Formula	Space group	System	experiment	Theory	Result
2H-tungsten(IV) telluride	-	-	WTe2 (Pmn21): formation enthalpy -38 kJ/mol (single crystal, 298.15 K, fluorine combustion calorimetry)	vdW-DF-cx	formation energy -0.1 eV atom⁻¹
(110)-oriented NiCs₂O₂ surface	I4/mmm	t_film = 6.2 Å	-	PBEsol	E_vac − E_VBM 3.5 eV